Calculations on O₃SrTc (Pnma) with DFT (r2SCAN) yield a magnetic moment per atom of 0.00 μB/atom.

With DFT (r2SCAN), we obtain for liberite (BeLi₂O₄Si) a magnetic moment per atom of 0.00 μB/atom.

Calculations on AgBMg (P-3m1) with DFT (r2SCAN) yield a magnetic moment per atom of 0.00 μB/atom.

With HSE06+D3, we obtain for aleksite (Bi₂PbS₂Te₂) (R-3m) a magnetic moment per atom of 0.00 μB/atom.